1. α-cristobalite SiO2(101) slab with single (Q3) silanols at a coverage of 4.9 nm⁻², surface O atom (bonded to H and Si, and to Hf of the adsorbate; level with the adsorbate-free surface's top heavy atom) beside the adsorbed product of the step Hf-O-H* + SiH(NMe2)3 → Hf-O-SiH(NMe2)2* + HNMe2 (earlier: HfCl4 binds at O-H and loses Cl as HCl, then H2O replaces the grafted group's Cl with OH, releasing HCl (three times)), adsorption density 0.61 nm⁻²: r2SCAN on r2SCAN+rVV10 geometries (remark: the product may have lower forms) ground-state QTAIM charge of O -1.45 e, Bader charge of O with the core hole (hole charge included) -0.86 e
2. alpha-Al2O3 (R-3c), vacancy of Al next to interstitial H, charge -2, atom: O with 1 H at 0.99 Å and 3 Al at 1.87 to 1.99 Å, 1.0 Å from the defect: DFT (r2SCAN) O Bader charge q (ground state) -1.57 e, defect-induced change in the Bader charge on oxygen 0.10 e
3. monoclinic hafnium(IV) oxide (P2_1/c, #14), substitutional Br on the O site (Br_O), q = +3, 3-fold coordinated O site, host O–Hf bond lengths 2.04–2.14 Å: DFT (r2SCAN) Q_O (Bader, single atom at r = 2.8 Å from the defect centre) -1.34 e, 2-atom average of the O net atomic charge (Bader) at 2.9 Å from the defect center -1.33 e, Q_O (Bader, single atom at r = 3.0 Å from the defect centre) -1.35 e, Q_O (Bader, single atom at r = 3.2 Å from the defect centre) -1.35 e, Q_Hf (Bader, single atom at r = 3.3 Å from the defect centre) 2.64 e, 2-atom average of the O net atomic charge (Bader) at 3.4 Å from the defect center -1.29 e